r2SCAN+U, at the ground state's structure gives orthorhombic LaYO3 (space group Pnma) an estimated depth of Ce³⁺'s 5d level below the conduction band of 0.59 eV.
r2SCAN predicts that LiBaBS3 (space group P21/c) has a net magnetic moment of 0.0 μB per atom.
r2SCAN predicts that NdCu4Si2 (space group P42/mnm) has a formation energy of -0.4 eV per atom.
r2SCAN gives Nb4CuSi (space group P4/mcc) a density of 7.93 g/cm³, an energy above competing phases of 52 meV/atom, a cohesive energy of 6.00 eV/atom and a states at Fermi level of 0.85 per eV per atom.
r2SCAN gives orthorhombic Y2W3Si4 (space group #62) a net magnetic moment of 0.0 μB per atom.
r2SCAN gives trigonal WAlSi (space group #153) a spin polarisation of the current, negative for the minority spin of 0.00 %, a lowest plasma frequency of any direction of 2.58 eV, a highest plasma frequency of any direction of 4.10 eV, a resistivity times mean free path of 18.0 10⁻¹⁶ Ω m², a resistivity times mean free path, along the best axis of 12.0 10⁻¹⁶ Ω m² and a resistivity times mean free path, along the worst axis of 23.9 10⁻¹⁶ Ω m².
G0W0 from r2SCAN predicts that Cs2SbF5 (space group Cmcm) has a calculated band gap by G0W0 of 8.18 eV.
r2SCAN predicts that the tetragonal Cr4Re(310) surface (space group #87) has a surface energy of 2.8 J/m².
RPBE gives the (01-11) surface of silver subfluoride (Ag2F) (space group P-3m1) (remark: on (01−11), nearest to Ag) a barrier to splitting gaseous O2 in RPBE of 2.03 eV, a transition-state energy for splitting O2 in RPBE of 2.03 eV and an energy of O2's fragments side by side in RPBE of 1.18 eV.
r2SCAN gives orthorhombic ScPd3Zn2 (space group #65) a volume of 15 Å³ per atom.
r2SCAN predicts that InVO4 (space group Cmcm) has an elongation of the equilibrium shape of 1.3, a flatness of the equilibrium shape of 1.27, a share of the equilibrium shape on its main form of face of 31 %, a mean surface energy of the equilibrium shape of 0.838 J/m², a formation energy of a 5 nm particle of -2.187 eV per atom and a sphericity of the equilibrium shape of 0.91.
r2SCAN predicts that the tetragonal HgZn7Sn8As16(103) surface (space group #82) (remark: may be polar) has a surface energy of 0.7 J/m².